Computed values

Ag3Sr2 in Immm, #71 by optB86b-vdW -> density of states within about 0.2 eV of the Fermi energy 0.506 states/eV per atom
SrNi2Si2N in I4/mmm, +3% uniaxial strain along [100] by DFT (r2SCAN) -> density of states within about 0.2 eV of the Fermi energy 0.327 states/eV per atom, strain energy per atom 5.128 meV/atom, uniaxial normal stress (compression negative) 3.901 GPa
NbTi2ZrN4 in R3m, #160, on the lattice of ZrTi2VN4 by DFT (PBEsol) -> density of states within about 0.2 eV of the Fermi energy 0.365 states/eV per atom
AuAgPt2 in P2/m, #10 by hybrid DFT (HSE06) -> density of states within about 0.2 eV of the Fermi energy 0.340 states/eV per atom, average Fermi velocity 8.638 10⁵ m/s
CrWHf4 in P4/mmm, #123 by optB86b-vdW+SOC -> density of states within about 0.2 eV of the Fermi energy 1.629 states/eV per atom, maximum spin magnetic moment on a single atom 1.508 Bohr magnetons, largest single-atom μ_orb (magnitude) 0.084 Bohr magnetons
Sr2IrBiO6 in P-1 by DFT-LDA (remark: not the ground state) -> density of states within about 0.2 eV of the Fermi energy 0.615 states/eV per atom, spin polarisation in the vicinity of the Fermi level -15.22 %, maximum spin magnetic moment on a single atom 0.435 Bohr magnetons
Mo2V in I4/mmm, #139 by BEEF-vdW -> density of states within about 0.2 eV of the Fermi energy 0.557 states/eV per atom, average Fermi velocity 6.470 10⁵ m/s
WC-type ruthenium monoboride, -1% biaxial strain in the (10-10) plane by DFT (r2SCAN) -> density of states within about 0.2 eV of the Fermi energy 0.263 states/eV per atom, average Fermi velocity 7.012 10⁵ m/s, strain energy per atom 4.540 meV/atom, average in-plane stress (tensile positive) -7.349 GPa
PdMn2Zr3 in P4/mmm, #123 by DFT (PBEsol) -> density of states within about 0.2 eV of the Fermi energy 0.570 states/eV per atom, G_VRH 46.20 GPa, isotropic Young's modulus in the Voigt–Reuss–Hill (VRH) scheme 126.6 GPa, elastic stiffness coefficient c11 285.8 GPa, elastic stiffness coefficient c12 92.86 GPa, elastic stiffness coefficient c13 112.2 GPa
Pd3Ir3Ge2Si in Amm2, #38 by WC -> density of states within about 0.2 eV of the Fermi energy 0.458 states/eV per atom
PbZrHf in P4/nmm, #129 by HSEsol -> density of states within about 0.2 eV of the Fermi energy 0.568 states/eV per atom
AgTaGe2 in P4/nmm, #129 by optB88-vdW -> density of states within about 0.2 eV of the Fermi energy 0.320 states/eV per atom
MgCuAl in P-62m by r²SCAN+SOC -> density of states within about 0.2 eV of the Fermi energy 0.326 states/eV per atom
InGeSbTe3 in P3m1, #156, on the lattice of InGeGaTe3 by vdW-DF3-opt1 -> density of states within about 0.2 eV of the Fermi energy 0.176 states/eV per atom
AgCu2 in Fd-3m, #227 by SCAN (remark: doubtful: the average over energy may be far from the value at the Fermi level itself, and can even change the other way) -> density of states within about 0.2 eV of the Fermi energy 0.305 states/eV per atom
AuMn3N in Pm-3m, #221 by DFT (PBEsol) (remark: not the ground state) -> density of states within about 0.2 eV of the Fermi energy 0.763 states/eV per atom, spin polarisation in the vicinity of the Fermi level -6.88 %, maximum spin magnetic moment on a single atom 2.874 Bohr magnetons
ordered Hf0.75Ti0.25P in P3m1, #156, at 7.5 GPa by hybrid DFT (HSE06) -> density of states within about 0.2 eV of the Fermi energy 0.194 states/eV per atom
Sr2ZnGa3Al4 in P-4m2 by HISS -> density of states within about 0.2 eV of the Fermi energy 0.135 states/eV per atom
AgTi in Pm-3m, #221 by hybrid DFT (HSE06) -> density of states within about 0.2 eV of the Fermi energy 0.555 states/eV per atom, spin polarisation in the vicinity of the Fermi level -1.26 %, maximum spin magnetic moment on a single atom 1.106 Bohr magnetons
PdAg7 in Fm-3m by DFT (PBEsol) -> density of states within about 0.2 eV of the Fermi energy 0.244 states/eV per atom, G_VRH 41.75 GPa, isotropic Young's modulus in the Voigt–Reuss–Hill (VRH) scheme 113.1 GPa, elastic stiffness coefficient c11 159.6 GPa, elastic stiffness coefficient c12 114.0 GPa, elastic stiffness coefficient c44 62.51 GPa
SrYAl4 in F-43m, +1% biaxial strain in the (110) plane, other dimensions held by HSE12s+SOC -> density of states within about 0.2 eV of the Fermi energy 0.477 states/eV per atom, strain energy per atom 2.169 meV/atom, average in-plane stress (tensile positive) 1.583 GPa
FeNiP in P-62m, +5.4% shear strain between [11-20] and [0001] by hybrid DFT (HSE06) -> density of states within about 0.2 eV of the Fermi energy 0.208 states/eV per atom, spin polarisation in the vicinity of the Fermi level 40.65 %, maximum spin magnetic moment on a single atom 3.209 Bohr magnetons
MgAgInAl in Cm, on the lattice of MgAgInGa by DFT (r2SCAN) -> density of states within about 0.2 eV of the Fermi energy 0.256 states/eV per atom, average Fermi velocity 10.47 10⁵ m/s, Drude plasma energy ħω_p averaged over directions 6.352 eV, ⟨ρλ⟩ (orientational average) 14.12 10⁻¹⁶ Ω m²
Pd2PtTi in Cmcm, #63, on the lattice of TiPtNi2 by DFT-LDA -> density of states within about 0.2 eV of the Fermi energy 0.333 states/eV per atom
V2NbTaN4 in Pmm2, #25 by HSE12s -> density of states within about 0.2 eV of the Fermi energy 0.038 states/eV per atom
MgLu3O in Pmmm by hybrid DFT (HSE06) -> density of states within about 0.2 eV of the Fermi energy 0.464 states/eV per atom, G_VRH 38.28 GPa, isotropic Young's modulus in the Voigt–Reuss–Hill (VRH) scheme 96.39 GPa, Hill-averaged Poisson ratio 0.259, polycrystalline P-wave velocity 3.699 km s⁻¹, polycrystalline transverse sound velocity 2.109 km s⁻¹
GaRhTi in P63/mmc, #194 by PBEsol+SOC -> density of states within about 0.2 eV of the Fermi energy 0.594 states/eV per atom
ZnScIrPt in F-43m by SCAN+rVV10 -> density of states within about 0.2 eV of the Fermi energy 0.215 states/eV per atom, average Fermi velocity 4.898 10⁵ m/s
ZrPd5 in Cmmm by r²SCAN+rVV10 -> density of states within about 0.2 eV of the Fermi energy 0.361 states/eV per atom
ordered VW0.5Mo0.5 in Fm-3m, #225, on the lattice of Ta2WMo by OFR2 -> density of states within about 0.2 eV of the Fermi energy 1.071 states/eV per atom, average Fermi velocity 4.535 10⁵ m/s
ZrCo2P2 in P-3m1 by hybrid DFT (HSE06) -> density of states within about 0.2 eV of the Fermi energy 0.462 states/eV per atom, G_VRH 93.45 GPa, isotropic Young's modulus in the Voigt–Reuss–Hill (VRH) scheme 242.4 GPa, elastic stiffness coefficient c11 302.0 GPa, elastic stiffness coefficient c12 142.1 GPa, elastic stiffness coefficient c13 145.0 GPa
Al4RhLaSi2 in P4/mmm, #123 by HSE12s (remark: doubtful: the k-mesh, or the interpolation on it, may be too coarse) -> density of states within about 0.2 eV of the Fermi energy 0.216 states/eV per atom